## ordered Lu2Te1.5S1.5 [Pm, no. 6]
r2SCAN+D3(BJ) results
remark: doubtful: it includes the strain energy of another functional's geometry
E_mix (ref. Lu2Te3 and Lu2S3, both P21/m): 33.76 meV atom⁻¹

## ordered Lu2Te0.5S2.5 [Pm, no. 6]
r2SCAN+D3(BJ) results
remark: doubtful: it includes the strain energy of another functional's geometry
E_mix (ref. Lu2Te3 and Lu2S3, both P21/m): 16.44 meV atom⁻¹